Within DFT-HSE06, SrBa2YTe4 (P2/m, no. 10) (in the unit cell of SrCa2YTe4) is found to have a density of states within about 0.2 eV of the Fermi level of 0.237 states/eV per atom, a shear modulus (Hill average) of 29.25 GPa, a Young's modulus (Hill average) of 77.02 GPa, a Poisson's ratio (Hill average) of 0.317, a longitudinal speed of sound in a polycrystal of 4.200 km/s and a transverse speed of sound in a polycrystal of 2.176 km/s. Mn3Fe2Co2 (Fmmm) (at 1.5 GPa) was studied in DFT-r2SCAN, where its density of states within about 0.2 eV of the Fermi level equals 0.630 states/eV per atom, its spin polarisation near the Fermi level equals -52.60 % and its largest spin moment on one atom equals 3.650 μB. Within WC, Mo3Co2Ni (P-6m2, no. 187) is found to have a density of states within about 0.2 eV of the Fermi level of 1.064 states/eV per atom, a spin polarisation near the Fermi level of -8.26 % and a largest spin moment on one atom of 0.568 μB. Within PBEsol+SOC, Pd2NiSn (P4/mmm, no. 123) is found to have a density of states within about 0.2 eV of the Fermi level of 0.480 states/eV per atom. Ca2Ti2O5 (P4/mmm, no. 123) was studied in LAK, where its density of states within about 0.2 eV of the Fermi level equals 0.212 states/eV per atom. AuCuIn2Bi4 (P3m1, no. 156) was studied in revTPSS (remark: doubtful), where its density of states within about 0.2 eV of the Fermi level equals 0.482 states/eV per atom. Within DFT-PBEsol, CoRh2Al2 (I4/mmm, no. 139) is found to have a density of states within about 0.2 eV of the Fermi level of 1.017 states/eV per atom, a spin polarisation near the Fermi level of -61.43 % and a largest spin moment on one atom of 1.918 μB. Within DFT-PBEsol, Pt2In3 (P-3m1) is found to have a density of states within about 0.2 eV of the Fermi level of 0.243 states/eV per atom, a shear modulus (Hill average) of 44.60 GPa, a Young's modulus (Hill average) of 120.0 GPa, an elastic constant C11 of 178.8 GPa, an elastic constant C12 of 107.6 GPa and an elastic constant C13 of 91.53 GPa. SnPt2SSe5 (P3m1, no. 156) was studied in TM, where its density of states within about 0.2 eV of the Fermi level equals 0.102 states/eV per atom. CoPdSi4 (R-3m) (on the lattice of RuPdSi4) was studied in DFT-r2SCAN, where its density of states within about 0.2 eV of the Fermi level equals 0.188 states/eV per atom. Within TASK, Mg2Co2Pb (P4/mbm, no. 127) is found to have a density of states within about 0.2 eV of the Fermi level of 0.717 states/eV per atom, a spin polarisation near the Fermi level of -52.85 % and a largest spin moment on one atom of 1.484 μB. Within DFT-PBEsol, SrMoSe3 (Pm-3m, no. 221) is found to have a density of states within about 0.2 eV of the Fermi level of 0.699 states/eV per atom. Within DFT-PBEsol, Pd3S (Cmcm, no. 63) (-3% strain applied along the [100] axis) is found to have a density of states within about 0.2 eV of the Fermi level of 0.362 states/eV per atom, an energy relative to the unstrained cell of 6.568 meV/atom and a uniaxial stress, positive in tension of -4.976 GPa. Al2HfVN4 (R3m, no. 160) was studied in DFT-PBEsol, where its density of states within about 0.2 eV of the Fermi level equals 0.223 states/eV per atom. Within DFT-PBEsol, CrTe2 (Pnnm, no. 58) (+1% (001) biaxial strain, out-of-plane dimension fixed) (remark: not the ground state) is found to have a density of states within about 0.2 eV of the Fermi level of 0.553 states/eV per atom, a largest spin moment on one atom of 2.374 μB, an energy relative to the unstrained cell of 2.561 meV/atom and a mean in-plane stress, positive in tension of 1.768 GPa. Pb7Sn2 (P-31m, no. 162) was studied in DFT-PBEsol (remark: doubtful), where its density of states within about 0.2 eV of the Fermi level equals 0.424 states/eV per atom.